Simulation summary

tetragonal La₂NiAlO₆ (P4/mmm) was studied in MACE-MPA-0 (machine-learned potential), where its softest optical mode frequency at q = 0 (negative if unstable) equals 68.23 cm^-1. Within GGA-PBE, hexagonal close-packed zirconium (under uniaxial strain of -1% in the [11-20] direction) is found to have a softest optical mode frequency at q = 0 (negative if unstable) of 73.79 cm^-1. Within LDA, hexagonal LiRh (P-6m2) (-2% (0001) biaxial strain) is found to have a softest optical mode frequency at q = 0 (negative if unstable) of 211.1 cm^-1. cubic ordered Si₀.₃₇₅Ge₀.₆₂₅ (P-43m) was studied in GGA-PBE, where its softest optical mode frequency at q = 0 (negative if unstable) equals 85.97 cm^-1. trigonal ScAl₂N₃ (P3m1) was studied in CHGNet 0.3.0+D3(BJ) (machine-learned potential), where its softest optical mode frequency at q = 0 (negative if unstable) equals 108.8 cm^-1. AuCu2AsS4 (P-42m) was studied in PET-OMat-S (machine-learned potential), where its softest optical mode frequency at q = 0 (negative if unstable) equals 30.93 cm^-1. cubic IrCo₃ (Pm-3m) (in the TaCo₃ lattice) was studied in PET-OMat-S (machine-learned potential), where its softest optical mode frequency at q = 0 (negative if unstable) equals 125.2 cm^-1. trigonal InAlAsSb (P3m1) (+0.75% (10-10) biaxial strain) was studied in SevenNet-0 (machine-learned potential), where its softest optical mode frequency at q = 0 (negative if unstable) equals 55.66 cm^-1. Within GGA-PBEsol, cubic AgCuPdGe (F-43m) is found to have a softest optical mode frequency at q = 0 (negative if unstable) of 121.1 cm^-1. hexagonal Ti₆BSnSi (P-6) was studied in PET-OMat-S (machine-learned potential), where its softest optical mode frequency at q = 0 (negative if unstable) equals 124.2 cm^-1. rutile SnO2 (P42/mnm) (+1.5% biaxial strain in the (001) plane) was studied in rigid-ion Morse (force field), where its softest optical mode frequency at q = 0 (negative if unstable) equals 168.6 cm^-1. Within SevenNet-l3i5 (machine-learned potential), KBiSn2O6 (Amm2) is found to have a softest optical mode frequency at q = 0 (negative if unstable) of 49.78 cm^-1.